{"compound": "LaMgZn", "space_group": "P-62m", "method": "DFT (PBEsol)", "energy of formation [eV/atom]": -0.24}